First-principles data

Crystal; Symmetry; Method; Volume [Å³/atom]
C16H16N2O3; P-1; r²SCAN+rVV10; 8.5